## carbon dioxide-III, at 0.5 gigapascals
HSE06+D3 results
lattice constant a: 5.462 Å
lattice constant c: 6.468 Å
density: 1.695 g/cm³
mean distance to the nearest neighbour: 1.162 Å
shortest distance from O to its first shell of neighbours: 1.162 Å
longest distance from O to its first shell of neighbours: 1.162 Å
lab value: CO2 (solid, Pa-3) at ambient pressure: density = 1.565 g/cm³ (193 K)

## Fe5Sn (space group P-3m1), (0001) biaxial strain, ε = -4.5%
DFT (PBEsol) results
lattice constant a: 3.901 Å
lattice constant c: 5.383 Å
density: 9.313 g/cm³
mean distance to the nearest neighbour: 2.392 Å
shortest distance from Fe to its first shell of neighbours: 2.352 Å
longest distance from Fe to its first shell of neighbours: 2.978 Å